Σ27(552) grain boundary in Mo with S at interstitial site 1 | r2SCAN | ΔE_seg per defect -2.67 eV | grain boundary energy 1.09 J/m² | excess volume 0.569 Å | grain boundary specific resistivity 0.862 fΩ m²
a (20-23) grain boundary in Ru with O in hole 3 | r2SCAN | ΔE_seg per defect -1.04 eV | grain boundary energy 1.22 J/m² | excess volume 0.517 Å | grain boundary specific resistivity 0.98 fΩ m²
(101̄3) grain boundary in ruthenium with carbon replacing the host atom at the more open site | r2SCAN (VASP, on a learned potential's structure, coarse mesh) | ΔE_seg per defect 1.18 eV | grain boundary energy 1.74 J/m²
O-segregated Σ5(310) boundary in Mo (interstitial position 3) | PET-MAD (a learned potential) | ΔE_seg per defect -2.42 eV | grain boundary energy -0.82 J/m² | excess volume 0.571 Å
a Σ3 twist (110) grain boundary in Cu with C in hole 1 | r2SCAN | ΔE_seg per defect -0.6 eV | grain boundary energy 0.47 J/m² | excess volume 0.361 Å | grain boundary specific resistivity 0.507 fΩ m²
Σ27(115) CSL boundary in copper with interstitial S in void 1 and S substituted for the loosely packed Cu atom in the 2-fold cell | r2SCAN | ΔE_seg per defect -0.91 eV | grain boundary energy -0.0700 J/m² | excess volume 1.36 Å | grain boundary specific resistivity 1.168 fΩ m²